GaHfF5 in No. 15 by r2SCAN -> average partial charge on gallium by Bader partitioning 0.92 e, average partial charge on hafnium by Bader partitioning 2.92 e, average partial charge on fluorine by Bader partitioning -0.77 e
InHfF5 in No. 14 by r2SCAN -> average partial charge on indium by Bader partitioning 0.94 e, average partial charge on hafnium by Bader partitioning 2.94 e, average partial charge on fluorine by Bader partitioning -0.78 e
Ce3Au6Sn5 in No. 59 by r2SCAN -> average partial charge on cerium by Bader partitioning 1.56 e, average partial charge on gold by Bader partitioning -0.91 e, average partial charge on tin by Bader partitioning 0.16 e
Na3PaZr2Se6 in No. 2 by r2SCAN -> average partial charge on sodium by Bader partitioning 0.86 e, average partial charge on protactinium by Bader partitioning 1.96 e, average partial charge on zirconium by Bader partitioning 1.74 e, average partial charge on selenium by Bader partitioning -1.34 e
Na4In3RuO8 in No. 166 by r2SCAN -> average partial charge on sodium by Bader partitioning 0.87 e, average partial charge on indium by Bader partitioning 1.87 e, average partial charge on ruthenium by Bader partitioning 1.45 e, average partial charge on oxygen by Bader partitioning -1.32 e
La4CuTe3 in No. 13 by r²SCAN+rVV10 -> average partial charge on lanthanum by Bader partitioning 1.46 e, average partial charge on copper by Bader partitioning -1.65 e, average partial charge on tellurium by Bader partitioning -1.40 e
Ca2Ga in No. 62 by r2SCAN -> average partial charge on calcium by Bader partitioning 1.25 e, average partial charge on gallium by Bader partitioning -2.49 e
PdAg6Au2 in No. 12 by r2SCAN -> average partial charge on palladium by Bader partitioning -0.23 e, average partial charge on silver by Bader partitioning 0.12 e, average partial charge on gold by Bader partitioning -0.24 e
Cs2KInCl5 in No. 36 by r²SCAN+rVV10 -> average partial charge on cesium by Bader partitioning 0.86 e, average partial charge on potassium by Bader partitioning 0.86 e, average partial charge on indium by Bader partitioning 1.23 e, average partial charge on chlorine by Bader partitioning -0.76 e
Nd3O3(PO4) in No. 12 by r2SCAN -> average partial charge on neodymium by Bader partitioning 2.22 e, average partial charge on phosphorus by Bader partitioning 3.86 e, average partial charge on oxygen by Bader partitioning -1.50 e
La4PtTe2S in No. 10 by r²SCAN+rVV10 -> average partial charge on lanthanum by Bader partitioning 1.56 e, average partial charge on platinum by Bader partitioning -2.04 e, average partial charge on tellurium by Bader partitioning -1.34 e, average partial charge on sulfur by Bader partitioning -1.53 e
Ba2CaGaTe5 in No. 36 by r²SCAN+rVV10 -> average partial charge on barium by Bader partitioning 1.40 e, average partial charge on calcium by Bader partitioning 1.46 e, average partial charge on gallium by Bader partitioning 0.64 e, average partial charge on tellurium by Bader partitioning -0.98 e
Ba2Rh3PdBi4 in No. 115 by r²SCAN+rVV10 -> average partial charge on barium by Bader partitioning 1.27 e, average partial charge on rhodium by Bader partitioning -0.71 e, average partial charge on palladium by Bader partitioning -0.53 e, average partial charge on bismuth by Bader partitioning 0.03 e
CaY3Co in No. 12 by r2SCAN -> average partial charge on calcium by Bader partitioning 0.98 e, average partial charge on yttrium by Bader partitioning 0.42 e, average partial charge on cobalt by Bader partitioning -2.25 e
Sr3Al2Si4 in C2/m by r2SCAN -> average partial charge on strontium by Bader partitioning 1.33 e, average partial charge on aluminum by Bader partitioning 1.62 e, average partial charge on silicon by Bader partitioning -1.81 e
C4H6CdClN2O4P in P-1 by r²SCAN+rVV10 -> average partial charge on cadmium by Bader partitioning 1.32 e, average partial charge on carbon by Bader partitioning 0.42 e, average partial charge on phosphorus by Bader partitioning 3.70 e, average partial charge on oxygen by Bader partitioning -1.44 e, average partial charge on nitrogen by Bader partitioning -1.30 e, average partial charge on hydrogen by Bader partitioning 0.39 e